At the DFT (PBE) level, rhombohedral ordered Sc₀.₇₅Al₀.₂₅N [#166] (uniaxial ε_[112̄0] = -1.5%, ε⊥ = 0) shows a mean NN distance of 2.178 Å, a shortest Al–X distance (X in the first shell) of 2.107 Å and a maximum distance from Al to its first-shell neighbors of 2.142 Å. At the DFT (PBEsol) level, Ag2BiSbS4 [C2/m] (on the lattice of Ag2BiAsS4) shows a mean NN distance of 2.673 Å and a mean distance d_avg of the 6 nearest atoms from the Sb site of 2.724 Å.